Formula	Space group	System	Functional	Remark	Isotropic hyperfine interaction with the ²⁹Si nucleus [MHz]	Anisotropic ²⁹Si hyperfine constant b (A∥ = a + 2b) [MHz]
4H-SiC	P63mc	P on Si's site next to vanadium (V, which isn't a vacancy) on Si's site, 4H polytype, charge 0, spin 1, on the quasi-cubic site of Si and the quasi-cubic site of Si, about C1 symmetry, nucleus: Si with 4 C at 1.84 to 1.90 Å, 3.09 Å from the atom with the most spin	r2SCAN on HSE06 geometries	the isotropic part lacks core polarization	-21.8	-0.88